Simulation summary

r2SCAN+rVV10 run on Ba₅Sb₂P (C2/c) finished: occupation n_3p per P atom = 5.0, DOS-weighted average of E − E_F over occupied P 3p states = -1.73 eV